ordered Pt3Si0.5Ge1.5 (space group C2/m) by PBE => average distance between Ge and its 7 nearest neighbours 2.601 Å, average distance between Si and its 7 nearest neighbours 2.585 Å